First-principles data

Calculations on loss of one I atom from adsorbed Al(CH3)2ClI to the surface, forming Al(CH3)2Cl* and I*, on Al-terminated Al3Ta(110) with optB88-vdW//rev-vdW-DF2 (remark: the same calculation in rev-vdW-DF2 missed its lab check; an earlier saddle may be higher; only an estimate, as no saddle converged) yield an Ea from the adsorbed reactant of 0.12 eV.